{"formula": "Ca2Rh2ZnAl", "sg": "Ibam", "xc": "r2SCAN meta-GGA", "L* value": 80, "colour parameter a*": 2, "color parameter b*": 1, "chroma C*": 2}